{"compound": "Sr2Pd2Ga3", "space_group": "C2/m", "method": "r2SCAN meta-GGA", "B_0 [GPa]": 65}
{"compound": "BaNiIn4", "space_group": "Cmcm", "method": "r2SCAN meta-GGA", "B_0 [GPa]": 51}
{"compound": "VAgS2", "space_group": "P63/mmc", "method": "r2SCAN meta-GGA", "B_0 [GPa]": 74}
{"compound": "GaPdMg4", "space_group": "I422", "method": "r2SCAN meta-GGA", "B_0 [GPa]": 64}
{"compound": "Pt3Ba8P", "space_group": "R-3m", "method": "r²SCAN+rVV10", "B_0 [GPa]": 16}
{"compound": "Np3LiK4O12", "space_group": "Im-3m", "method": "r2SCAN meta-GGA", "B_0 [GPa]": 80}
{"compound": "Ga3La4Si", "space_group": "Pmm2", "method": "r2SCAN meta-GGA", "B_0 [GPa]": 53}
{"compound": "PbZn5Pr2", "space_group": "Cmcm", "method": "r2SCAN meta-GGA", "B_0 [GPa]": 72}
{"compound": "NbY2C2", "space_group": "C2/c", "method": "r2SCAN meta-GGA", "B_0 [GPa]": 118}
{"compound": "MgV4O8F4", "space_group": "P1", "method": "r²SCAN+U", "B_0 [GPa]": 56}
{"compound": "Pt7ZrGe2", "space_group": "I4/mmm", "method": "r2SCAN meta-GGA", "B_0 [GPa]": 212}
{"compound": "Ag5Sb", "space_group": "P-62m", "method": "r2SCAN meta-GGA", "B_0 [GPa]": 90}
{"compound": "Zr3Ti2Cu3", "space_group": "Immm", "method": "r2SCAN meta-GGA", "B_0 [GPa]": 118}
{"compound": "TiPdAl2", "space_group": "P4/mmm", "method": "r2SCAN meta-GGA", "B_0 [GPa]": 142}
{"compound": "SnInNb6", "space_group": "Pm-3", "method": "r2SCAN meta-GGA", "B_0 [GPa]": 166}
{"compound": "Ca2CuGa2", "space_group": "C2/m", "method": "r2SCAN meta-GGA", "B_0 [GPa]": 52}
{"compound": "Ag2AuAl", "space_group": "P4/nmm", "method": "r2SCAN meta-GGA", "B_0 [GPa]": 113}
{"compound": "C4H6CdClN2O4P", "space_group": "P-1", "method": "r²SCAN+rVV10", "B_0 [GPa]": 28}
{"compound": "GaRh5Ca2Si2", "space_group": "P4/mbm", "method": "r2SCAN meta-GGA", "B_0 [GPa]": 147}
{"compound": "12H-V2Ru2Ba6Na2O17", "method": "r2SCAN meta-GGA", "B_0 [GPa]": 80}
{"compound": "VFeSe2", "space_group": "P-4m2", "method": "r²SCAN+rVV10", "B_0 [GPa]": 30}
{"compound": "GaMgSc2", "space_group": "P4/mmm", "method": "r2SCAN meta-GGA", "B_0 [GPa]": 65}
{"compound": "WCrCoIr", "space_group": "Pmmm", "method": "r2SCAN meta-GGA", "B_0 [GPa]": 223}
{"compound": "Pt2RuSc3", "space_group": "P4/mmm", "method": "r2SCAN meta-GGA", "B_0 [GPa]": 155}